Simulation summary

Rb2Cu3NpF12 [C2, #5] was studied in r2SCAN+rVV10, where its energy of formation equals -2.7 eV/atom.

Within DFT-r2SCAN, Ba2CuAu [Pmc2_1, #26] is found to have an energy of formation of -0.4 eV/atom.

LaRhSbO6 [P312, #149] was studied in DFT-r2SCAN, where its energy of formation equals -2.0 eV/atom.

Within r2SCAN+rVV10, Cr(O2)F4 [P-1, #2] is found to have an energy of formation of -1.9 eV/atom.

SrIn2Te2Se2 [Cccm, #66] was studied in r2SCAN+rVV10, where its energy of formation equals -1.0 eV/atom.

Ta3W4Mo [P4/mmm] was studied in DFT-r2SCAN, where its energy of formation equals -0.1 eV/atom.

Within r2SCAN+rVV10, Fr2NbAtBr5 [I4mm, #107] is found to have an energy of formation of -1.4 eV/atom.

VGa12Al6 [R-3, #148] was studied in DFT-r2SCAN, where its energy of formation equals 0.0 eV/atom.